Crystal & Space group & Case & Method & Result \\
\hline
Nb$_{2}$VC$_{2}$ & #12 & (001) surface plane, d$_{slab}$ = 11.0 Å & r²SCAN & density of states within about 0.2 eV of the Fermi energy 0.594 states/eV per atom \\
Ti$_{3}$Zn$_{2}$Ga & #123 & (101) surface plane, d$_{slab}$ = 8.1 Å & PBEsol & density of states within about 0.2 eV of the Fermi energy 1.395 states/eV per atom \\
Co4NiCu & P3m1 & (11-20) surface, 7.4 Å film & r²SCAN & density of states within about 0.2 eV of the Fermi energy 0.808 states/eV per atom; DOS spin polarization near E$_{F}$ -58.75 %; largest single-site spin moment (m$_{max}$) 2.114 μ_B \\
ScAu & - & (110)-oriented film, thickness ≈ 14 Å, Li substituted for the outermost Sc & optB88-vdW & density of states within about 0.2 eV of the Fermi energy 0.600 states/eV per atom \\
Mg4Pt2PdAg & R-3m & (11-20) surface, 9.0 Å film & r²SCAN & density of states within about 0.2 eV of the Fermi energy 0.353 states/eV per atom \\
PrCrO4 & I41/amd & (100) surface, 10.8 Å film & PBEsol & density of states within about 0.2 eV of the Fermi energy 1.295 states/eV per atom; DOS spin polarization near E$_{F}$ 99.99 %; largest single-site spin moment (m$_{max}$) 1.782 μ_B \\
La$_{2}$NiGa$_{6}$ & #225 & - & BEEF-vdW & density of states within about 0.2 eV of the Fermi energy 0.343 states/eV per atom \\
Y6PdBi2 & P-62m & (10-10) surface, 14.5 Å film & HSE06 & density of states within about 0.2 eV of the Fermi energy 0.814 states/eV per atom \\